Computed values

At the TASK level, CaMnSb2 (space group P4/nmm) shows a maximum site-projected spin moment of 4.308 μ_B.
According to mBEEF, manganese selenide (space group P63/mmc) (spins parallel) (remark: doubtful: it relaxed to a cell whose proportions differ from the given one's by over 8%) has a maximum site-projected spin moment of 4.531 μ_B.
According to PBEsol, Cl6FeKY (space group P312) has a maximum site-projected spin moment of 3.482 μ_B.
According to HSE06, O8VW3 (space group Immm) (-3.6% uniaxial strain along [001]) has a maximum site-projected spin moment of 1.857 μ_B.
At the r2SCAN+rVV10 level, C8H28F6N2O4V2 (space group P-1) shows a maximum site-projected spin moment of 1.034 μ_B.
At the PBEsol+SOC level, BiCl6KMn (space group P312) shows a maximum site-projected spin moment of 4.402 μ_B and a maximum on-site orbital magnetic moment (absolute value) of 0.004 μ_B.
According to PBEsol, dimanganese nitride (space group P-31m) (spins up-up-down) has a maximum site-projected spin moment of 1.589 μ_B, an energy relative to the solution from a ferromagnetic initial guess of -20.21 meV per Mn atom, a D(E) averaged from about 0.2 eV below to about 0.2 eV above E_F of 0.900 states/eV per atom and a spin polarization P close to the Fermi level of 10.92 %. In the lab, Mn2N (orthorhombic, Pbcn) shows an ordered moment of 1.6 μB (for Mn, 120 K).
At the rev-vdW-DF2+SOC level, C10H10FeN4O10 (space group P-1) (at 4.5 GPa) (remark: doubtful: the cells may be in different spin or electronic states, so their differences needn't come from the stated change) shows a maximum site-projected spin moment of 3.598 μ_B.
At the rev-vdW-DF2 level, PtS6TiV (space group Cm) (-2% biaxial strain in the (010) plane) shows a maximum site-projected spin moment of 0.917 μ_B, an E_strain of 5.255 meV/atom and an average in-plane normal stress (+ tensile, − compressive) of -2.214 GPa.
At the r2SCAN+rVV10 level, MnO6Sc2V (space group R3) shows a maximum site-projected spin moment of 3.959 μ_B.
At the r²SCAN level, Pr2Zr2O5S2 (space group I4/mmm) (at 10 GPa) shows a maximum site-projected spin moment of 1.858 μ_B.
At the HSE06 level, Cu2MnO6Te (space group R3) shows a maximum site-projected spin moment of 3.473 μ_B.
At the PBEsol level, PbFCl-type gadolinium oxychloride (-1.5% uniaxial strain along [001]) shows a maximum site-projected spin moment of 6.781 μ_B, an E_strain of 0.897 meV/atom and a uniaxial tensile stress (negative in compression) of -1.054 GPa.
According to HSE06, Ba2RuNbO6 (space group P4/mmm) (P4/mmm order with 33% unlike pairs) has a maximum site-projected spin moment of 0.838 μ_B.
At the PBEsol+U level, Cl2CuH4O4Pb2 (space group P4mm) shows a maximum site-projected spin moment of 0.710 μ_B.
According to PBEsol, CeK3S8Sb2 (space group P21/c) has a maximum site-projected spin moment of 0.878 μ_B.
At the r²SCAN level, BrCrTe (space group C2/m) shows a maximum site-projected spin moment of 3.354 μ_B.
At the PBEsol+U level, PdF2-type nickel(II) fluoride (spins up-up-down-down) shows a maximum site-projected spin moment of 1.730 μ_B and an energy relative to the FM-initialized state of -15.20 meV per Ni atom. In experiments on NiF2 (rutile, P42/mnm), the ordered moment is 2 μB (for Ni).
According to PBEsol+SOC, Li14Mn2O9 (space group P-3) has a maximum site-projected spin moment of 4.139 μ_B and a maximum on-site orbital magnetic moment (absolute value) of 0.001 μ_B.
According to PBEsol, AgO6V2 (space group P-1) (at 8 GPa) has a maximum site-projected spin moment of 0.000 μ_B.
According to PBEsol+SOC, CuGdOSe (space group P4/nmm) has a maximum site-projected spin moment of 6.720 μ_B and a maximum on-site orbital magnetic moment (absolute value) of 0.027 μ_B.
According to r²SCAN, B4UW (space group Cmmm) (+2% biaxial strain in the (001) plane) (remark: doubtful) has a maximum site-projected spin moment of 1.847 μ_B, an E_strain of 12.03 meV/atom and an average in-plane normal stress (+ tensile, − compressive) of 9.033 GPa.
According to rVV10, C4H12Br4FeN (space group F-43m) has a maximum site-projected spin moment of 3.673 μ_B and a VRH Poisson's ratio of 0.293.
At the HLE17 level, AlCrF6 (space group P4/mmm) (P4/mmm order with 67% unlike pairs) shows a maximum site-projected spin moment of 2.892 μ_B.